Simulation summary

AlO(OH) in Cm, monoclinic
functional: PBE0
theoretical min. direct gap: 8.59 eV
ρ_calc: 3.44 g/cc
expt.: AlO(OH) (diaspore, Pnma): density 3.4 g/cm³ (specific gravity)